We ran r²SCAN on CuInSSe in No. 9 and found that its formation energy is -0.6 eV/atom.
When InO$_{3}$Si in No. 162 is calculated with PBEsol, with the gap widened to HSE06's, the electronic permittivity with the gap widened to HSE06's is 3.4 and the static permittivity with the gap widened to HSE06's is 7.9.
When ZnScGaO4 in P2/m is calculated with r²SCAN (remark: without LO-TO splitting), the highest zone-center phonon is 668 cm-1.
When WMo in Fd-3m is calculated with r²SCAN, the formation energy is 0.0 eV/atom.